DFT results

When MnCr2TiSe6 in R3 is calculated with PBEsol+DMFT, the largest lasting moment of a d shell in the paramagnet is 4.608 μB and the largest instantaneous moment of a d shell is 4.655 μB.